Calculated properties

Within r2SCAN+rVV10, non-crystalline H₄₀N₃₀Si₃₀ (density 2.188 g/cm³) (remark: a learned potential made the glass) is found to have an amorphous limit of thermal conductivity (Cahill–Pohl) at 300 K of 1.4 W/m·K, a high-temperature minimum thermal conductivity (Cahill model) of 1.8 W/m·K, a longitudinal sound velocity of 7.14 km/s and a shear-wave velocity V_S of 4.00 km/s.